First-principles data

HSE06 on r2SCAN geometries run on amorphous InGaZnO4 (cooled at 270 K/ps), O atom (bonded to 2 In and 1 Zn; 2.98 Å from the defect) at an O vacancy holding one H (charge -1; as H on metal; the missing O was bonded to 1 In and 3 Zn; nearest metals In at 1.6 Å, In at 1.8 Å, Zn at 2.0 Å, Zn at 3.6 Å and In at 3.9 Å) (remark: such values missed their lab check; a learned potential made the glass; metals trap two of the electrons, and in HSE06 such forms are almost never as stable as charge +1; includes a lasting rearrangement of the glass) finished: oxygen-17 quadrupolar coupling C_Q = 4.24 MHz
r2SCAN with semicore states run on amorphous phase of In-Ga-Zn-O with 4:2:3 cation stoichiometry, O atom (bonded to 2 In, 1 Ga and 1 Zn at 1.91 to 2.26 Å), defect-free, quenched sample 1 (remark: such values missed their lab check; a learned potential made the glass) finished: oxygen-17 quadrupolar coupling C_Q = 2.91 MHz
r²SCAN run on amorphous In-Zn-O with In:Zn = 1:1, O atom (bonded to 3 In and 1 Zn at 2.01 to 2.38 Å), defect-free, quenched sample 2 (remark: such values missed their lab check; a learned potential made the glass) finished: oxygen-17 quadrupolar coupling C_Q = -3.93 MHz, quadrupolar asymmetry parameter ηQ = 0.60
LAK on r2SCAN geometries run on amorphous In-Ga oxide (In:Ga = 1:1), O atom (bonded to 2 In and 2 Ga; 3.29 Å from the defect) at interstitial H (charge +1; as a hydroxyl; nearest metals Ga at 2.5 Å, Ga at 2.7 Å, In at 2.7 Å, In at 2.7 Å and Ga at 2.8 Å) (remark: such values missed their lab check; a learned potential made the glass; the sign means little, as η is near 1) finished: oxygen-17 quadrupolar coupling C_Q = -2.17 MHz
r²SCAN run on amorphous In-Ga-O with In:Ga = 1:2, O atom (of a hydroxyl; neighbours In at 2.11 Å (which has 6 O), In at 2.24 Å (5 O); H at 0.976 Å; 0.98 Å from the defect) at interstitial H (charge -1; as a hydroxyl; nearest metals In at 2.6 Å, In at 2.7 Å, Ga at 2.9 Å, Ga at 3.0 Å and Ga at 3.2 Å) (remark: such values missed their lab check; a learned potential made the glass; metals trap two of the electrons, and in HSE06 such forms are almost never as stable as charge +1; includes a lasting rearrangement of the glass; the sign means little, as η is near 1) finished: oxygen-17 quadrupolar coupling C_Q = 6.07 MHz, quadrupolar asymmetry parameter ηQ = 0.88
r²SCAN run on amorphous Ga-Zn oxide (Ga:Zn = 1:2), O atom (bonded to 2 Ga and 1 Zn at 1.82 to 1.94 Å), defect-free, quenched sample 1 (remark: such values missed their lab check; a learned potential made the glass; the sign means little, as η is near 1) finished: oxygen-17 quadrupolar coupling C_Q = 4.68 MHz, quadrupolar asymmetry parameter ηQ = 0.92
LAK on r2SCAN geometries run on amorphous In-Ga-Zn oxide (In:Ga:Zn = 3:1:2), O atom (bonded to 1 In and 3 Zn at 1.89 to 2.30 Å), defect-free, quenched sample 2 (remark: such values missed their lab check; a learned potential made the glass) finished: oxygen-17 quadrupolar coupling C_Q = 1.91 MHz
r²SCAN run on amorphous phase of In-Ga-Zn-O with 3:2:1 cation stoichiometry, O atom (bonded to 1 In and 2 Ga; 3.64 Å from the defect) at interstitial H (charge -1; as a hydroxyl; nearest metals Zn at 2.3 Å, Ga at 2.5 Å, In at 2.7 Å, In at 2.7 Å and In at 2.7 Å) (remark: such values missed their lab check; a learned potential made the glass; it may ionize in a larger cell; metals trap two of the electrons, and in HSE06 such forms are almost never as stable as charge +1; includes a lasting rearrangement of the glass) finished: oxygen-17 quadrupolar coupling C_Q = 3.42 MHz, quadrupolar asymmetry parameter ηQ = 0.19
HSE06 on r2SCAN geometries run on amorphous phase of In-Ga-Zn-O with 5:1:6 cation stoichiometry, O atom (bonded to 1 In, 1 Ga and 1 Zn; 3.90 Å from the defect) at interstitial H (charge +1; as a hydroxyl; nearest metals Zn at 2.4 Å, Zn at 2.4 Å, In at 2.5 Å, Zn at 2.8 Å and In at 2.9 Å) (remark: such values missed their lab check; a learned potential made the glass) finished: oxygen-17 quadrupolar coupling C_Q = 4.44 MHz
r²SCAN run on amorphous phase of In-Ga-Zn-O with 1:1:2 cation stoichiometry, O atom (bonded to 1 In, 1 Ga and 2 Zn; 3.93 Å from the defect) at interstitial H (charge +1; as a hydroxyl; nearest metals Zn at 2.5 Å, Zn at 2.6 Å, Zn at 2.6 Å, Zn at 2.9 Å and Zn at 3.0 Å) (remark: such values missed their lab check; a learned potential made the glass; includes a lasting rearrangement of the glass) finished: oxygen-17 quadrupolar coupling C_Q = -2.53 MHz, quadrupolar asymmetry parameter ηQ = 0.44
HSE06 on r2SCAN geometries run on amorphous phase of In-Ga-Zn-O with 1:3:2 cation stoichiometry, O atom (bonded to 1 Ga and 3 Zn; to 1 Ga and 2 Zn without the defect; 2.69 Å from the defect) at an O vacancy (charge 0; the missing O was bonded to 1 In, 1 Ga and 1 Zn; nearest metals Zn at 1.5 Å, Ga at 1.6 Å, In at 2.5 Å, Ga at 3.1 Å and Ga at 3.1 Å) (remark: such values missed their lab check; a learned potential made the glass) finished: oxygen-17 quadrupolar coupling C_Q = 3.41 MHz
LAK on r2SCAN geometries run on amorphous In-Ga-Zn oxide (In:Ga:Zn = 1:4:1), O atom (bonded to 1 In and 3 Ga; to 1 In and 2 Ga without the defect; 2.84 Å from the defect) at interstitial H (charge -1; as H on metal; nearest metals Ga at 1.6 Å, Ga at 1.7 Å, Ga at 2.9 Å, Ga at 3.1 Å and Ga at 3.2 Å) (remark: such values missed their lab check; a learned potential made the glass; usually not the lowest form at this charge) finished: oxygen-17 quadrupolar coupling C_Q = 2.12 MHz